First-principles data

r2SCAN+rVV10 shifted to the HSE06 gap run on C9H14EuN3O10S3 in P-1 finished: direct optical absorption onset E_onset at 10 μm⁻¹ = 5.52 eV
r2SCAN+SOC run on Fe2CoSi in P4mm, No. 99 finished: orbital contribution to the Co magnetic moment with spins oriented along the c axis = 0.038 μ_B, mL(Co) with spins along the a direction = 0.039 μ_B
r2SCAN run on Ti2VZn in P4/mmm, No. 123 finished: spin wave stiffness parameter Dsw = 854 meV Å², micromagnetic exchange stiffness = 13 pJ/m
r2SCAN run on UPtAl in P-62m, No. 189 finished: EFG asymmetry parameter η at the Al site = 0.28
r2SCAN+SOC run on V4OF11 in P1 finished: magneto-crystalline anisotropy energy density K_MCA = 0.024 MJ/m³, magnetocrystalline energy = 0.0075 meV per magnetic atom
HSE06+SOC run on Ba6Te5Se in C2/m, No. 12 finished: largest principal value of the undoped σ/τ tensor at 900 K = 2.5e-05 ×10¹⁸ per Ω m s, second-largest principal value of intrinsic σ/τ at 900 K = 2.5e-05 ×10¹⁸ per Ω m s, relaxation-time-normalized conductivity at 900 K (undoped, third-highest principal value) = 2.4e-05 ×10¹⁸ per Ω m s
r2SCAN+SOC run on BaAgNbS4 in P21/m, No. 11 finished: largest principal value of the undoped σ/τ tensor at 900 K = 6.4e-05 ×10¹⁸ per Ω m s, second-largest principal value of intrinsic σ/τ at 900 K = 5.3e-05 ×10¹⁸ per Ω m s, relaxation-time-normalized conductivity at 900 K (undoped, third-highest principal value) = 3.6e-05 ×10¹⁸ per Ω m s
r2SCAN with HSE06 band edges run on Na2Ba2UO2S4 in P-1, Nb on U's site, in the growth that favours it most (remark: further charges may be stable) finished: defect formation energy of the -1 charge state for EF at the valence band edge = 2.33 eV
r2SCAN run on NiPt in I41/amd, No. 141 finished: Vzz(Pt) = -3.80 ×10²¹ V/m², EFG asymmetry parameter η at the Pt site = 0.00
r2SCAN+rVV10 with HSE06 band edges run on TaB (111) [Cmcm]/BiAlO3 (11-20) [R3c] (remark: this method failed a lab check: a barrier's change between two metals on one substrate) finished: electron injection barrier = 0.83 eV
r2SCAN run on Sc2AuC in P63/mmc, No. 194 finished: Au quadrupolar coupling magnitude = 43.5 MHz, Au NQR frequency ν_NQR (highest line) = 21.7 MHz
r2SCAN run on Mg4IrZn in I4/mcm finished: Vzz(Ir) = -11.5 ×10²¹ V/m², EFG asymmetry parameter η at the Ir site = 0.00